Co3Ni5 (P4/mmm)
functional: HSE12s
D(E) averaged from about 0.2 eV below to about 0.2 eV above EF: 0.355 states/eV per atom
spin polarisation near the Fermi level: -36.45 %
largest on-site spin moment: 2.282 Bohr magnetons